Computed values

- tetragonal Zr4InGe7 (I-4m2), neutral Zr vacancy: DFT (r2SCAN) change in net magnetic moment per vacancy 0.00 μB
- rhombohedral MgZr3Ni8 (R3m), (01-18) surface, nonmagnetic calculation: DFT (r2SCAN) surface formation energy 2.2 J m-2